Computed values

| crystal | symmetry | system | functional | result |
|---|---|---|---|---|
| BiGdSr | #139 | - | r2SCAN+rVV10 | formation energy -0.91 eV per atom |
| Ag2SiSe3 | #36 | - | strained cells' stresses (r2SCAN) | longitudinal modulus, as AMSET was given it 66 GPa |
| Ca3CdO4 | Pmmn | - | HSE | net magnetic moment 0.00 μB per atom |
| PuRuB4 | Cmmm | - | r²SCAN | density 10.48 g/cm³; energy above competing phases -53 meV/atom; cohesive energy 6.33 eV/atom; states at Fermi level 0.34 per eV per atom |
| IrSrO4 | #15 | - | HSE | theoretical band gap 1.92 eV |
| BiMg2N | #63 | - | r²SCAN | formation energy -0.55 eV per atom |
| AuSc3O (010) surface | #74 | - | r2SCAN+rVV10 | surface energy 1.81 J/m² |
| CaBi2O7B2 | #176 | - | r2SCAN+rVV10 | shear modulus 45 GPa; Young's modulus 115 GPa |
| K2SiAs2 | Ibam | (110) surface | r2SCAN+rVV10 | surface energy 0.33 J/m² |
| NiZr2As | #11 | - | r2SCAN+rVV10 | volume 17.5 Å³ per atom |
| B2 RhMg | - | - | r²SCAN | net magnetic moment 0.00 μB per atom |
| Zr3Sc2N4 | #12 | - | r²SCAN | volume 13.2 Å³ per atom |
| κ-FeMo4Hf9 | - | - | r²SCAN | lowest plasma frequency of any direction 1.77 eV; highest plasma frequency of any direction 2.56 eV; plasma frequency along a 1.77 eV; plasma frequency along b 1.77 eV; plasma frequency along c 2.56 eV; root-mean-square Fermi velocity 1.83 10⁵ m/s |
| zinc blende BePo | - | - | r²SCAN | electrons' distance to the next band at their edge 0.86 eV; holes' least distance to the next band, among the states near their edge 0.00 eV; hole mass in the lightest direction 0.37 mₑ; hole mass in the heaviest direction 0.37 mₑ; distance from the holes' edge to the other spin's 0.00 eV; holes' distance to the next band at their edge 0.00 eV |
| orthorhombic Bi2Se3 | Pnma | - | AMSET without the carriers' screening of phonons (r2SCAN's bands fitted to HSE06's, with spin-orbit coupling) | mobility of holes at 600 K by AMSET 3 cm²/(V s); peak power factor with holes at 600 K by AMSET 7.1 μW/(cm K²); Seebeck coefficient with 10¹⁹ holes per cm³ at 600 K by AMSET 489 μV/K; peak figure of merit with holes at 600 K for an assumed lattice 0.33; mobility of holes at 600 K by AMSET along the second-best axis 4 cm²/(V s); rate at which polar phonons scatter holes in the pure crystal at 600 K 324.2 per ps |
| Sn2P2Se6 | #14 | - | Boltzmann equation in r2SCAN+rVV10 | share of the lattice thermal conductivity that is tunnelling between modes at 300 K by the Boltzmann equation in r2SCAN 33.43 %; ratio of the best direction's lattice thermal conductivity to the worst's at 300 K by the Boltzmann equation in r2SCAN 1.46; lattice thermal conductivity in its worst direction at 300 K by the Boltzmann equation in r2SCAN 0.40 W/(m K); mean width of the phonons, as a share of their frequency, at 300 K by the Boltzmann equation in r2SCAN 6.23 %; mean lattice thermal conductivity at 300 K by the Boltzmann equation in r2SCAN 0.48 W/(m K) |